First-principles data

formula	case	theory	weight of Br-centered 4p orbitals in the relaxed anion's excess-electron orbital [%]	weight of Si-centered 3s orbitals in the relaxed anion's excess-electron orbital [%]	weight of Si-centered 3p orbitals in the relaxed anion's excess-electron orbital [%]	weight of Cl-centered 3p orbitals in the relaxed anion's excess-electron orbital [%]	root-mean-square (RMS) radius of the orbital occupied by the extra electron in the geometry-optimized anion [Å]
gaseous SiCl2Br2	name: dibromodichlorosilane	ωB97M-V//ωB97X-D3(BJ)	40	29	17	8	2.3